Calculated properties

Crystal, Space group, System, Functional, Remark, Highest phonon wavenumber at q = 0 (without LO–TO splitting) [cm-1]
L12 TiPt₃, "Pm-3m, cubic", -, r²SCAN, without LO-TO splitting, 172
hexagonal InAl₃Se₄, "P6₃mc, hexagonal", pressure: 1.5 GPa, rVV10, without LO-TO splitting, 445
LaPdNiP2, I-4m2, -, HSE06, without LO-TO splitting, 360
rhombohedral RaSnF₆, "R-3, rhombohedral", pressure: 3 GPa, r²SCAN+D3(BJ), without LO-TO splitting, 583
hexagonal Mg₂LaCdP₃, "P6₃/mmc, hexagonal", constrained to the Mg₂LaZnP₃ lattice, PBEsol, doubtful: the smearing may have much effect on the result; without LO-TO splitting, 370
trigonal RbLiZrF₆, "P312, trigonal", -, r²SCAN, without LO-TO splitting, 576
trigonal MgHg₂SSe₂, "P3m1, trigonal", -, PET-OMat-S (machine-learned potential), without LO-TO splitting, 218
cubic Mg₆Ga₂N, "Fm-3m, cubic", -, PBEsol, without LO-TO splitting, 486